the monoanion [Cu(C4H4O5)(H2O)3]⁻ in water solution (roughly seesaw, singlet, ligand bound by 1 carboxyl O, protonated at alcohol O; ligand, in any protonation state: L-malate) was studied in ωB97M-V/SMD//B3LYP-D4 with no outer waters, where its q_IAO(Cu) equals 0.72 e, its intrinsic atomic orbital charge on the L-malate ligand equals -1.71 e, its mean IAO charge of the aqua ligands equals 0.00 e and its most positive H atomic charge (IAO) equals 0.436 e.